ordered PuAs0.75P0.25 (space group Pm-3m) by r2SCAN+SOC => total magnetic moment per atom 2.40 μ_B/atom
TiVO4 (space group Pmmm) by GGA-PBEsol => total magnetic moment per atom 0.17 μ_B/atom
CuS2O7 (space group P-1), at 9 GPa by PBEsol+SOC => total magnetic moment per atom 0.10 μ_B/atom
Pd3Ni4 (space group I4/mmm) by BEEF-vdW => total magnetic moment per atom 0.50 μ_B/atom
PbMo3O8 (space group Immm) by vdW-DF-C09 => total magnetic moment per atom 0.18 μ_B/atom
ordered FeCo2Si1.5Ge0.5 (space group Pmm2), +2% uniaxial strain along [001], other dimensions held by r2SCAN meta-GGA => total magnetic moment per atom 0.63 μ_B/atom
CoLi5SeO2 (space group P4/mmm) by GGA-PBEsol => total magnetic moment per atom 0.22 μ_B/atom
Co5Cr (space group Cmmm) by r2SCAN meta-GGA => total magnetic moment per atom 1.76 μ_B/atom
Ba2IrInO6 (space group C2/m) by HSE06 hybrid DFT => total magnetic moment per atom 0.20 μ_B/atom
Al3Np (space group Pm-3m) by HSE06 hybrid DFT => total magnetic moment per atom 0.00 μ_B/atom
FeCSi (space group C2/m), spins ferromagnetic by WC => total magnetic moment per atom 0.17 μ_B/atom
FeCs3S4 (space group I4/mmm) by GGA-PBEsol (remark: not the ground state) => total magnetic moment per atom 0.53 μ_B/atom
NbMoPt6 (space group P4/mmm), -1.5% biaxial strain in the (001) plane by r2SCAN+SOC => total magnetic moment per atom 0.37 μ_B/atom
TiVMn2S8 (space group P-1) by HSE06 hybrid DFT => total magnetic moment per atom 0.58 μ_B/atom
VNiF6 (space group R-3) by GGA-PBEsol (remark: not the ground state) => total magnetic moment per atom 0.37 μ_B/atom
C14H16Cu2N8S4 (space group P-1), at 1 GPa by rVV10 => total magnetic moment per atom 0.05 μ_B/atom